Calculated properties

At the DD-PBE0 on HSE06 geometries level, the Mg–F complex (Mg_{Hf}–F_{O}) in ordered Hf0.5Zr0.5O2 (space group Pc, No. 7) (polar orthorhombic phase, Hf and Zr in alternate (001) planes, charge 0, spin 1/2, on the O site with 1 Hf and 2 Zr at a mean 2.11 Å, about C1 symmetry, nucleus: O with 1 Mg at 2.10 Å, 1 Hf at 2.26 Å and 1 Zr at 2.27 Å, with the most spin) (remark: this charge is never the stable one) shows an isotropic hyperfine parameter a for ¹⁷O of -42.7 MHz, a ¹⁷O anisotropic hfi parameter (A∥ − a)/2 of -123 MHz, a ¹⁷O quadrupole coupling constant of -14.1 MHz and a net spin within the atom's Voronoi cell of 0.825 electrons.
At the r2SCAN-D4//ωB97X-D3(BJ) level, the gas-phase reaction Ru(C2H5)Cp(CO)2 + Si(OH)3(Si(OH)3) → Ru(Si(OH)3)Cp(CO)2 + Si(OH)3(CH2CH3) (second reactant: a molecular model of an oxygen vacancy, which is an Si-Si bond; surface modeled: silica) (remark: not checked against measurements) shows an enthalpy of reaction at 298 K of -148.4 kJ/mol.
At the PBEsol ΔSCF on HSE06+D3(BJ) geometries level, an O atom (bonded to 3 Hf at 1.96 to 2.24 Å; 1.9 Å from the defect's centre; 3.8 Å into the amorphous HfO2 from the interface) at an O vacancy (charge +2; 4.2 Å into the amorphous HfO2 from the interface) in a stack of a-HfO2-coated WSe2 monolayer (remark: atoms' shifts narrowly missed their lab check; one small model of the interface; atoms move off their sites) shows an O 1s core-level shift with respect to the mean binding energy in the interior of a-HfO2 without the defect of 0.40 eV, an initial-state part of ΔEB(O 1s) w.r.t. the mean EB of interior sites in amorphous HfO2 with the defect absent of 0.41 eV and an O 1s final-state shift, referenced to the mean peak position in the interior of the pristine amorphous HfO2 of -0.01 eV.
At the r2SCAN on r2SCAN+rVV10 geometries level, an O atom (bonded to C and Al, and to Al of the surface) of intact adsorbed AlMe2(OiPr) on amorphous Al2O3 surface at a coverage of 7.2 F atoms per nm² (surface concentration Γ = 0.90 nm⁻²) (remark: one small patch, and a learned potential made the glass; the surface is metastable, as it has a lower form; a bond of the surface opens) shows a ground-state partial charge on O from Bader analysis of -1.43 e, a Bader charge of O with the core hole (hole charge included) of -0.83 e and a Bader electron gain ΔN of the adsorbate in response to core ionization (overestimates the transferred charge) of 0.11.
According to r2SCAN, an H that isn't a hydroxyl's at an O vacancy holding one H (charge 0; with one electron trapped on metals) in amorphous Ga-Zn mixed oxide with a molar Ga-to-Zn ratio of 1:2 (remark: not checked against measurements; a learned potential made the glass; such forms are almost never the stable ones; some sites may ionize in a larger cell; some sites aren't minima in HSE06) has a mean ¹H A_iso over 24 sites of 59 MHz, a min a_iso(¹H) over 24 sites of 0.0 MHz, a highest isotropic hyperfine constant a_iso of ¹H across 24 sites of 286 MHz, a 1σ scatter of the ¹H Fermi contact coupling over 24 sites of 73 MHz, a mean isotropic hyperfine coupling constant of ¹H over the 4 sites bonded to 1 Ga of 60 MHz and a ¹H isotropic hyperfine interaction, mean for the 11 sites bonded to both 1 Ga and 1 Zn of 38 MHz.
At the transition-state theory on RPBE with r2SCAN+rVV10's prefactor level, an individual Rh adatom at the Ir(111) B-step with triangular microfacets (remark: the same calculation in r2SCAN+rVV10 missed its lab check on barriers) shows a per-path rate constant for interlayer hopping down the step at 25 °C of 230000 s⁻¹, a per-path rate constant for interlayer hopping down the step at 100 °C of 5.6e+06 s⁻¹, a per-path rate constant for interlayer hopping down the step at 250 °C of 2.2e+08 s⁻¹ and a per-path rate constant for interlayer hopping down the step at 400 °C of 1.6e+09 s⁻¹.
At the PBEsol on r2SCAN geometries level, a Sb atom occupying an Al lattice site (Sb_{Al}) in NiAl (space group Pm-3m, No. 221) (element-rich limits at μi = μi(pure element) or where a vacancy formation energy reaches zero, other compounds neglected) (remark: not checked against measurements) shows a dissolution energy of Sb from bulk Sb (Ni-rich) of 0.54 eV and a dissolution energy of Sb from bulk Sb (Al-rich) of 1.66 eV.
At the RPBE ΔSCF on r2SCAN+rVV10 geometries level, a surface Al atom (bonded to 3 Al, and to 2 Cl and W of the adsorbate; 1.4 Å above the adsorbate-free surface's top heavy atom; one of 2 alike) beside the adsorbed product of the step WCl4* → WCl3* + Cl* (earlier: WCl5 dissociates at its bond to Cl) on clean Al(111) surface (surface concentration Γ = 0.91 nm⁻²) (remark: its lab check passed, but had no case like this; the product may have lower forms) shows an Al 2p3/2 core-level binding energy (CLBE, Fermi-level reference, aligned to one measured peak) of 73.30 eV and a ΔEB(Al 2p3/2) relative to the substrate line of 0.66 eV.
According to r2SCAN, an O-vacancy–2H complex near the interface of an Al2O3 overlayer on GaN(0001) (depth 0.8 Å in a-Al2O3 from interface 1 with the Ga face (0001) of GaN) (remark: one site in one model; this method missed its lab check) has an O–H interatomic distance, q = +2 of 0.980 Å, an O-H stretch harmonic vibrational frequency in the +2 charge state of 3474 cm-1, an anharmonic O–H stretching frequency, charge state +2 of 3251 cm-1, a harmonic O-D stretching-mode wavenumber in the +2 charge state of 2529 cm-1 and an O-D local vibrational mode (LVM) frequency with anharmonic correction, charge state +2 of 2411 cm-1.
According to HSE06, the Na–B complex (Na_{i}–B_{Si}) in alpha-quartz SiO2 (charge +1, spin 1/2, about C1 symmetry, nucleus: Si with 4 O at 1.61 to 1.62 Å, 3.82 Å from the atom with the most spin) (remark: not fully relaxed; the isotropic part lacks core polarization) has a Si-29 contact hyperfine constant of 1.53 MHz and a ²⁹Si anisotropic HFCC A_aniso (A∥ = A_iso + 2A_aniso) of -0.48 MHz.
According to HISS, P on the Ga site (P_{Ga}) in GaP (M_tot = 0 μ_B at q = 0, M_tot = 1 μ_B at q = -1) (remark: this method missed its lab check) has a (0/-) defect level above the top of the valence band of 2.26 eV and a (0/-) defect level below the bottom of the conduction band of 0.28 eV.
According to r2SCAN + harmonic transition-state theory, an N DB (backed by 2 Si) near the Si(001)/nitrided SiO2 interface (1.9 Å into the amorphous SiO2 from interface 2, total charge +1, reaction: N-H → bare N + H on a nearby anion) (remark: one path at one site in one model; a carrier stays in the bands, so the reacting atoms have another charge; only H's modes are counted; no tunnelling; not checked against measurements) has a deuterium kinetic isotope effect (kH/kD) on the forward rate constant at 125 °C of 3.5, a deuterium kinetic isotope effect (kH/kD) on the forward rate constant at 400 °C of 2.3, a kH/kD for the reverse reaction at 125 °C of 3.3 and a kH/kD for the reverse reaction at 400 °C of 2.1.
At the r2SCAN molecular dynamics level, the recoil ejection of Hf from the surface of hydroxylated m-HfO2 (-111) with 2.3/nm² terminal OH and 2.3/nm² bridging OH, subsequently modified by replacing OH with Cl (0.8/nm²) (kick along the outward normal to the Hf atom, which has 6 Hf-O and 1 Hf-Cl bonds to the surface and lies 1.91 Å below the highest atom, 1.31 nm² cell at 0 K, one trajectory after a recoil of 23.75 eV, the departing fragment being the kicked atoms with any ligands that hung on them, less any that have broken away) shows a force pulling the departing fragment back at t = 10.3 fs of 6.27 eV/Å, a force pulling the departing fragment back at t = 20.8 fs of 7.64 eV/Å, a force pulling the departing fragment back at t = 32.8 fs of 7.95 eV/Å, a force pulling the departing fragment back at t = 46.3 fs of 8.38 eV/Å, a force pulling the departing fragment back at t = 64.3 fs of 8.06 eV/Å and a force pulling the departing fragment back at t = 86.8 fs of 5.85 eV/Å.
According to HSE06 + transition-state theory with r2SCAN prefactors, fluorine interstitial (F_i) in a-In-Ga-Zn-O with In:Ga:Zn = 1:2:1 (mean value over the sites) (remark: a learned potential made the glass; not checked against measurements; a lower hop is often missed; one hop doesn't show how mobile it is) has a log10(rate/s⁻¹) of the lowest-barrier F hop to a new site, q = -1, T = 100 °C of 0.3, a log10(rate/s⁻¹) of the lowest-barrier F hop to a new site, q = -1, T = 250 °C of 3.9 and a log10(rate/s⁻¹) of the lowest-barrier F hop to a new site, q = -1, T = 400 °C of 5.9.
According to r2SCAN ΔSCF, an O atom (neighbours Zn at 1.91 Å (which has 4 O), Zn at 1.99 Å (4 O), Zn at 2.02 Å (4 O), Zn at 2.49 Å (5 O)) in amorphous Ga-Zn oxide (Ga:Zn = 1:5) (defect-free, quenched sample 7) (remark: not checked against measurements; a learned potential made the glass) has a core-electron binding energy shift ΔCEBE of O 1s from the O mean in the defect-free film of -0.34 eV.
According to HSE06, extra F atom at an interstitial site near the amorphous HfO2/amorphous InGaZn4O7 interface (3.3 Å into the amorphous InGaZn4O7 from interface 1, bonded to 1 In + 1 Zn at charge -1) (remark: one site in one model; shallow levels aren't counted; includes a wider rearrangement of the stack) has a stable charge state q for any EF in the a-InGaZn4O7 gap of -1 e.